Computed values

When a Ru atom occupying an Al lattice site in AlN (charge -2, spin 3/2, about C3v symmetry, nucleus: Al with 4 N at 1.82 to 1.91 Å, 3.27 Å from the atom with the most spin, mean of 3 alike) is calculated with r2SCAN on HSE06 geometries, the quadrupole coupling eQVzz/h of ²⁷Al is -5.39 MHz and the net spin on the atom (in its Voronoi cell) is 0.009 electrons.
When an O vacancy adjacent to an Y atom occupying an Al lattice site in sapphire (Al<sub>2</sub>O<sub>3</sub>) (charge +1, spin 1/2, about C1 symmetry, nucleus: Al with 5 O at 1.82 to 1.95 Å, with the most spin) is calculated with r2SCAN on HSE06 geometries, the quadrupole coupling eQVzz/h of ²⁷Al is 3.22 MHz and the net spin on the atom (in its Voronoi cell) is 0.242 electrons.